* Ru(0001), with a full layer of H in fcc hollows, C atom (in a molecule with no bond to the surface; bonded to H and 2 C; one of 4 alike) of intact adsorbed benzotriazole, coverage 0.99 per nm²: r2SCAN on r2SCAN+rVV10 geometries (remark: a charge-transfer final state, so the main line may lie higher) Bader charge on C in the core-hole state, including the charge of the hole -1.26 e, Bader electron gain ΔN of the adsorbate in response to core ionization (overestimates the transferred charge) 0.59
* unfunctionalized (10-10) face of ZnO in the wurtzite structure, C atom (bonded to 2 H, O and C) of intact adsorbed EtOH, adsorbed at an areal density of 0.75/nm²: r2SCAN on r2SCAN+rVV10 geometries ground-state Bader charge of C 0.51 e, Bader charge on C in the core-hole state, including the charge of the hole -0.58 e, Bader electron gain ΔN of the adsorbate in response to core ionization (overestimates the transferred charge) 0.16
* adsorbate-free Al(111), C atom (in C12H10Co2O6; bonded to C, O and Co, and to Al of the surface; one of 2 alike) of reacted dicobalt hexacarbonyl tert-butylacetylene (rearranged), adsorbed at an areal density of 0.91/nm²: r2SCAN on r2SCAN+rVV10 geometries (remark: other products may be lower) ground-state Bader charge of C 0.04 e, Bader charge on C in the core-hole state, including the charge of the hole -0.82 e, Bader electron gain ΔN of the adsorbate in response to core ionization (overestimates the transferred charge) 0.70
* clean β-Si3N4(0001) slab, C atom (bonded to O and 2 Co, and to N of the surface) of intact adsorbed dicobalt hexacarbonyl tert-butylacetylene, adsorbed at an areal density of 0.67/nm²: r2SCAN on r2SCAN+rVV10 geometries (remark: the surface is metastable, as it has a lower form; partly dissociated, with a bond stretched by over 18%; at best metastable, as a reacted form is lower; a bond of the surface opens) ground-state Bader charge of C 0.94 e
* bare W(110), C atom (in CH3Al; bonded to 3 H and Al) of the adsorbed product of the step AlMe2* → AlMe* + Me* (earlier: AlMe3 monomer dissociates at its bond to Me), coverage 0.88 per nm²: r2SCAN on r2SCAN+rVV10 geometries (remark: the product may have lower forms) ground-state Bader charge of C -0.77 e
* clean AlN(10-10), C atom (in C6O5W; bonded to W, and to N of the surface) of reacted W(CO)6 (split into C6O5W (on Al and N) and O (on Al)), adsorbed at an areal density of 1.08/nm²: r2SCAN on r2SCAN+rVV10 geometries (remark: other products may be lower) ground-state Bader charge of C 0.64 e
* 4H-silicon carbide (space group P6_3mc), (Ga_Si–Ga_Si) defect complex, 4H polytype, charge 0, on the Si site with 4 C at 1.89 to 1.90 Å, atom: C with 3 Si at 1.85 to 1.86 Å and 1 Ga at 1.98 Å, 2.0 Å from the defect: r2SCAN (remark: the ground state's spin is unsure) ground-state Bader charge of C -2.51 e, shift in the QTAIM atomic charge of C from its value in the defect-free crystal 0.26 e
* Si0.5Ge0.5(100) slab with one Si-bound OH and one Ge-bound H per dimer, alternating between the two sides of the row, C atom (in C2H6Al; bonded to 3 H and Al; one of 2 alike) of reacted AlMe3 (split into C2H7AlO (with OH from the slab, with no bond to the surface) and CH3 (on Si)), adsorbed at an areal density of 0.82/nm²: r2SCAN on r2SCAN+rVV10 geometries (remark: one random arrangement of the alloy; other products may be lower) ground-state Bader charge of C -0.73 e, Bader charge on C in the core-hole state, including the charge of the hole -1.38 e, Bader electron gain ΔN of the adsorbate in response to core ionization (overestimates the transferred charge) 0.15, spread of the C 1s initial-state shifts across like atoms (highest minus lowest) 0.12 eV